First-principles data

Task: estimate the r2SCAN result for In5Ag13 (Pm).
Answer: states at the Fermi level 0.24 per eV per atom